Compound; Space group; Case; Theory; Remark; Highest zone-center phonon [cm-1]
MgSe3Zn2; P-3m1; -; MACE-MPA-0 (machine-learned potential); without LO-TO splitting; 316
AuAgO2; R-3m; -; DFT (LDA); without LO-TO splitting; 543
BiNaO6Sn2; C2/m; -; DFT-PBEsol; without LO-TO splitting; 713
Ti2SiBiTe2; P-4m2; -; HSE06+D3(BJ); without LO-TO splitting; 310
Pt2SnZr; P42/mmc; -; DFT-PBEsol; without LO-TO splitting; 244
C6H16ClIN2Zn; C2/c; pressure: 2 GPa; r²SCAN+D3(BJ); without LO-TO splitting; 3183
NiTa; Pm-3m; -; DFT-PBEsol; without LO-TO splitting; 140
Ag4Bi; C2/m; -; PET-MAD-S 1.6 (machine-learned potential); without LO-TO splitting; 127
Ba2O6SeZn; Fm-3m; -; PET-OMat-S (machine-learned potential); without LO-TO splitting; 582
Ca3N3Si; R-3; -; MACE-MPA-0+D3(BJ) (machine-learned potential); without LO-TO splitting; 681
CoNi3Fe4; R3m; -; MACE-MPA-0 (machine-learned potential); without LO-TO splitting; 253
Hg2PoTe; P4/mmm; +1% uniaxial strain along [110]; PET-MAD-S 1.6 (machine-learned potential); without LO-TO splitting; 114
Al2Se6Zn3; R3; -; MACE-MPA-0 (machine-learned potential); without LO-TO splitting; 341
AgVZr2; P4/mmm; -; N12; without LO-TO splitting; 254
HfZrS2Te2; -; sheet, +1.5% uniaxial strain in its plane, at right angles to a shortest lattice vector, other dimensions held; DFT (r2SCAN); "doubtful: the k-mesh, or the interpolation on it, may be too coarse; without LO-TO splitting"; 299
Pb2SSe; -; sheet; DFT (LDA); without LO-TO splitting; 250
YZn4In; Cmmm; -; PET-OMat-S (machine-learned potential); without LO-TO splitting; 230
VCr7; P4/mmm; -; DFT-PBEsol; without LO-TO splitting; 355
C3H6N6O5; P21/c; at 6 GPa; MACE-MPA-0+D3(BJ) (machine-learned potential); without LO-TO splitting; 3461
Mo5N3W; P3m1; -; PET-MAD-S 1.6 (machine-learned potential); without LO-TO splitting; 547
CdMgTe4Zn2; P3m1; -; PET-OMat-S (machine-learned potential); without LO-TO splitting; 266
Co3Ti2Zn; P-3m1; -; SevenNet-0 (machine-learned potential); without LO-TO splitting; 234
AuPPt5; P4/mmm; -; DFT-PBEsol; without LO-TO splitting; 352
AlLu3O; Pm-3m; -; DFT (r2SCAN); without LO-TO splitting; 431